rev-vdW-DF2 run on clean Rh(111), ordered monolayer of the alcohol C10H5F17O (R-OH → RO* + ½ H2, R = 1H,1H,2H,2H-perfluorodecyl) (remark: not checked against measurements; a small difference, which magnifies errors) finished: energy change per molecule added on taking the packing density from 2.30 to 2.68 per nm² (negative if energy is released) = -1.5 eV, energy change per molecule added on taking the packing density from 2.68 to 3.22 per nm² (negative if energy is released) = -0.8 eV